Calculated properties

| compound | symmetry | case | method | remark | result |
|---|---|---|---|---|---|
| amorphous indium gallium zinc oxide with an atomic ratio of In:Ga:Zn = 3:2:1 | - | O atom (bonded to 2 In and 1 Ga; 3.62 Å from the defect) at an O vacancy holding two H (charge 0; as two H on metals; the missing O was bonded to 2 In, 1 Ga and 1 Zn; nearest metals Zn at 1.7 Å, Ga at 2.0 Å, In at 2.8 Å, In at 2.8 Å and In at 3.2 Å) | LAK on r2SCAN geometries | such values missed their lab check; a learned potential made the glass; includes a lasting rearrangement of the glass | ¹⁷O quadrupolar coupling constant C_Q 4.88 MHz |
| adsorbate-free Co (0001) facet | - | surface Co atom (bonded to 9 Co, and to Br and Hf of the adsorbate; 0.1 Å above the adsorbate-free surface's top heavy atom; one of 2 alike) beside intact adsorbed HfBr4, areal coverage of 1.19 per square nanometer | PBEsol ΔSCF on r2SCAN+rVV10 geometries | its lab check passed, but had no case like this; its calibration, in a metal, may not carry over; about the mean of a spin-split line | Co 2p3/2 core-level binding energy relative to EF (calibrated against one experimental peak) 778.18 eV |
| monoclinic hafnium dioxide | - | hafnium-site beryllium (BeHf) | DD-RSH-CAM | this charge state isn't settled | distance of the Be atom from the lattice site, charge +2 1.11 Å |
| cleavage of the SiF-Si back bond (the Si-Si bond) by aqueous HF₂⁻ and NH₄⁺ at a corner of a ten-atom Si cluster capped with H, representing a Si(111) face | - | 3 extra explicit H2O, [preassociated etchant] = 1 M, associative mechanism | LC-ωPBE-D3(BJ)/SMD//B3LYP-D4 | this method missed its lab check; no saddle was found, so a constrained structure stands in for it | ΔG(separated reactants → TS2) for Si–Si bond cleavage at 25 °C 108.0 kJ mol⁻¹ |
| osmium (Os) | P6₃/mmc, No. 194 | La substituting for Os at the I2 intrinsic stacking fault on (0001) | RPBE on r2SCAN geometries | not checked against measurements | segregation energy at the site closest to the fault plane (negative = bound) -1.517 eV |
| Al(111) (clean surface) | - | ordered monolayer of the phosphonic acid C7H9O3P (R-PO(OH)2 → RPO3H* + ½ H2, R = benzyl) | rev-vdW-DF2 | not checked against measurements; a thicker slab binds a little more weakly; a small difference, which magnifies errors | differential reaction energy per molecule from 3.63 to 4.15 molecules/nm² (negative = favorable) -2.3 eV; differential reaction energy per molecule from 4.15 to 4.84 molecules/nm² (negative = favorable) -1.8 eV |
| ligand redistribution HfCl₄(g) + In(CH₃)₃(g) → Hf(CH₃)Cl₃(g) + In(CH₃)₂Cl(g) | - | - | ωB97X-D3(BJ) | - | Hf–Cl interatomic distance for the bond that reacts in the first reactant 2.31 Å; Hf–Cl Mayer bond order in the first reactant (reacting bond) 1.17; Hf Hirshfeld charge (first reactant) 0.66 e; R_In–C (reacting bond in reactant 2) 2.15 Å; second-reactant Mayer bond order for the In–C bond that undergoes reaction 1.03; Hirshfeld charge of the indium atom in the second reactant 0.60 e |
| adsorbate-free Si₀.₂₅Ge₀.₇₅(001)-2×1 | - | band of the Si-B stretch of BH2 bonded to Si (one mode per cell) at the reacting site after the step BH3(g) → BH2* + H* (at the two atoms of one dimer (bare Si and bare Si)), 2.5 nm² surface cell | r2SCAN+rVV10 | not checked against measurements; the product may have lower forms | IR band intensity per simulation cell (electric field along the surface normal) 0.8 km/mol |
| bare Cu(111) | - | Co atom (in C11H10Co2O5; bonded to 5 C, and to Cu of the surface) of the adsorbed product of the step CCTBA → CO* + C11H10Co2O5* (CCTBA dissociates at its Co-C bond), coverage 1.14 per nm² | r2SCAN ΔSCF on r2SCAN+rVV10 geometries | not checked against measurements; the product may have lower forms; less sure for a transition metal in a compound | core-level Co 2p3/2 binding-energy shift (relative to Co bonded to 5 C and Co in gaseous CCTBA, after adding the adsorbate-free surface's work function) -2.50 eV; initial-state part of the Co 2p3/2 shift (relative to Co bonded to 5 C and Co in gaseous CCTBA, after adding the adsorbate-free surface's work function) -0.20 eV; final-state (screening) part of the Co 2p3/2 shift (relative to Co bonded to 5 C and Co in gaseous CCTBA, after adding the adsorbate-free surface's work function) -2.30 eV |
| zinc(II) selenide (ZnSe) | - | iron interstitial (Feᵢ), charge state +1, 3 unpaired electrons | HSE06 (partly with r2SCAN force constants) + T-matrix | not checked against measurements; the defect's scattering is probably a little low; a charged defect's resonance can depend on the cell's size; leaves out scattering by the defect's spin or reorientation | lowest resonance frequency in phonon scattering from the phase shifts, including broad resonances 3.0 THz |
| bond scission in Ta(CH₃O)₄(NH₃)* to give Ta(CH₃O)₃(NH₃)* and CH₃O* on the N-terminated ε-TaN(101̄1) slab | - | - | harmonic transition-state theory on r2SCAN+rVV10//rev-vdW-DF2 | the same calculation in rev-vdW-DF2 missed its lab check on barriers; the barrier may be too low, as DFT didn't follow the whole path | log₁₀ of the forward rate constant kf (s⁻¹) at 200 °C 9.2; log₁₀ of the forward rate constant kf (s⁻¹) at 300 °C 9.9; log₁₀ of the forward rate constant kf (s⁻¹) at 400 °C 10.4; common logarithm of the rate constant of the back reaction in s⁻¹ per site, at 300 °C and unit coverages 4.9 |
| β-trisilicon tetranitride | P6₃/m, No. 176 | pair made of the oxygen interstitial and silicon-site phosphorus (Oᵢ–P_{Si}), spin magnetic moments of 1 and 0 μB in charge states -2 and -3, respectively, metastable in charge state -2 | DD-r2SCAN | it has rearranged away from the named sites; one charge is never the lowest (negative U); such values missed their lab check | vertical emission energy for radiative capture of an electron by the defect in charge state -2 1.64 eV; vertical optical transition energy for electron ionization at q = -3 4.35 eV; Eem for hole capture at q = -3 (vertical, if radiative) 2.61 eV; E_opt (vertical), hole photoionization to the valence band from charge -2 5.31 eV |
| elemental silicon (Si) | - | pair made of substitutional platinum and substitutional gallium (PtSi–GaSi), most favourable atomic arrangement for each defect charge | HSE06 hybrid DFT | the spin is unsure | lowest principal value of the force dipole tensor at defect charge q = -1, Fermi level at the top of the valence band (positive when it dilates the crystal) -5.9 eV; middle eigenvalue of the elastic dipole tensor, charge state -1, EF at the valence band maximum (positive for lattice expansion) -3.7 eV; largest eigenvalue of the defect force-dipole tensor at charge -1, with the Fermi level at the valence band edge (positive when the defect expands the lattice) 12.3 eV |
| amorphous In-Ga oxide (In:Ga = 2:1) | - | In atom (bonded to 5 O and 1 H; to 6 O without the defect; 2.03 Å from the defect) at an O vacancy holding one H (charge -1; as H on metal; the missing O was bonded to 2 In and 2 Ga; nearest metals In at 1.9 Å, Ga at 2.1 Å, In at 2.2 Å, Ga at 2.3 Å and Ga at 3.4 Å) | r2SCAN meta-GGA | not checked against measurements; a learned potential made the glass; it may ionize in a larger cell; metals trap two of the electrons, and in HSE06 such forms are almost never as stable as charge +1; includes a lasting rearrangement of the glass; without the cell's charged background, about 0.2 eV higher per unit of positive charge; with the core hole its sign may differ | In 1s BE shift (initial state only) vs. mean In BE of the defect-free film 0.28 eV; initial-state In 1s core-level binding energy shift relative to the same atom in the defect-free structure 0.44 eV |
| orthorhombic antimony(III) selenide | Pnma, No. 62 | antimony-site gadolinium (GdSb), substitutional on Wyckoff letter c (multiplicity 4), selenium coordination number 6, mean neighbour distance 2.95 Å | DD-RSH-CAM | a charge may not be stable | max. stable charge state q 2 e |
| trinickel aluminide (Ni₃Al) | Pm3̄m, No. 221 | Br bound to the Al vacancy, nearest neighbors of Br: 12 Ni | r2SCAN meta-GGA | run without spin, though r2SCAN would give the crystal moments; rough, from a coarse k-mesh | relaxation volume 6.0 Å^3 |